Within DFT-r2SCAN, NaBaY(BO3)2 (space group R-3, rhombohedral) is found to have an electron band mass of 0.53 m₀.

Within DFT-r2SCAN, zinc aluminum oxide (ZnAl4O7) (space group C2/c, monoclinic) is found to have an electron band mass of 0.42 m₀.

europium beryllium oxide (EuBe3O4) (space group P-62c, hexagonal) was studied in DFT-r2SCAN, where its electron band mass equals 0.61 m₀.

FrGaSeS (space group P-1, triclinic) was studied in r2SCAN+rVV10, where its electron band mass equals 0.63 m₀.

BaBi2Ga2O7 (space group C2) was studied in DFT-r2SCAN, where its electron band mass equals 0.97 m₀.

Rb2ThBr4F2 (space group C2/m) was studied in r2SCAN+rVV10, where its electron band mass equals 2.20 m₀.

Ca2GaSbSe5 (space group Cmc2_1, orthorhombic) was studied in r2SCAN+rVV10, where its electron band mass equals 0.25 m₀.

Within DFT-r2SCAN, CuAuNb2S4 (space group P-3m1) is found to have an electron band mass of 0.30 m₀.

lithium dysprosium phosphide (Li3DyP2) (space group P-3m1, trigonal) was studied in DFT-r2SCAN, where its electron band mass equals 0.33 m₀.

sodium thallium oxide (Na3TlO2) (space group Pnma, orthorhombic) was studied in DFT-r2SCAN, where its electron band mass equals 0.74 m₀.

hafnium vanadium oxide (HfV2O6) (space group Cm, monoclinic) was studied in r2SCAN+U, where its electron band mass equals 4.40 m₀.

ZrSn2Br8 (space group C2/m) was studied in r2SCAN+rVV10, where its electron band mass equals 1.10 m₀.

Within r2SCAN+rVV10, C26H34N4O6S2 (space group P-1, triclinic) is found to have an electron band mass of 10.00 m₀.

Within DFT-r2SCAN, rubidium barium neptunium oxide (Rb2BaNp2O7) (space group I4/mmm, tetragonal) is found to have an electron band mass of 6.10 m₀.

Y2TeO6 (space group P2_12_12_1, orthorhombic) was studied in DFT-r2SCAN, where its electron band mass equals 0.64 m₀.

KLuMo2O8 (space group Pbcn) was studied in DFT-r2SCAN, where its electron band mass equals 5.20 m₀.